With HSE, we obtain for Hf substituting for Ti in Mg2TiGeO6 (R3) (1 in 4) a calculated largest energy gap near the Fermi level of 5.116 eV and a calculated HOMO-LUMO energy gap ΔE_HL of 5.116 eV. Calculations on InPd2As (Pmn21) with WC yield a density of states within about 0.2 eV of the Fermi energy of 0.276 states/eV per atom. With r2SCAN+rVV10, we obtain for a 2D sheet of germanium monoxide (P4/nmm) (5-layer stack) a calculated minimum vertical band gap of 1.597 eV. With GGA-PBE, we obtain for a neutral Ti vacancy in TiNb2CN2 (P-3m1) (24-atom cell) a density of states within about 0.4 eV of the Fermi energy of 0.341 states/eV per atom.